1. Zn₃GaAl₄ (R-3m, rhombohedral): r2SCAN net magnetic moment μ 0.00 μB/atom